First-principles data

Ra$_2$ZrSnO$_6$ (Fm$\bar{3}$m, No. 225) by DFT (r2SCAN) => maximum oxygen nuclear quadrupole resonance (NQR) frequency 1.08 MHz
Sc$_4$Pt$_5$Zn (P4/mmm, No. 123) by DFT (r2SCAN) => imaginary dielectric function ε$_2$ (interband only) at 3 eV 5.6, imaginary dielectric function ε$_2$ (interband only) at 5 eV 16